At the HSE06+SOC level, Cd4ZnTe5 (R3m) shows an undoped a-axis Seebeck coefficient at 600 K of -681 uV/K, an undoped thermopower at 600 K with ∇T along c of -858 uV/K and an undoped thermopower at 900 K with ∇T along c of -542 uV/K.